| Formula | Space group | Case | Method | Calculated direct gap Eg,dir [eV] |
|---|---|---|---|---|
| spinel cadmium aluminum oxide | Fd-3m | sheared by +4.5% between the [110] and [001] axes | LDA | 2.569 |